First-principles data

At the r²SCAN+rVV10 level, the reaction C=C + HCl → C(Cl)-CH of one molecule with one C=C bond in a-C:H with a hydrogen content of 36 at.% (simulation cell C96H54) (at one 1.34 Å bond picked for a low transition state, with the attacked C bonded to 3 C, and the double bond's other C to 1 H and 2 C at angles of 119° and 126° to the bond, before the molecule comes) (remark: the glass is a bond-switching model) shows a q_Bader(attacked C) of 0.14 e and a Bader charge of the double bond's other C of -0.26 e.